When BiSc3Te2 (Cmcm) is calculated with PBEsol, the formation energy is -1.1 eV per atom.
We ran r²SCAN on KLaSiO4 (Pnma) and found that its formation energy is -3.1 eV per atom.
When Dy4HgSe2 (R-3m) is calculated with r2SCAN+rVV10, the formation energy is -1.3 eV per atom.
When Cu2HgSnTe2Se2 (C2) is calculated with r²SCAN, the formation energy is -0.3 eV per atom.